Formula  Symmetry  Functional  Energy relative to the Pnma structure [meV/atom]
cubic titanium dioxide  Fm-3m  GFN1-xTB (tight binding)  242.2
ringwoodite (magnesium orthosilicate)  -  rigid-ion Morse (force field)  -76.22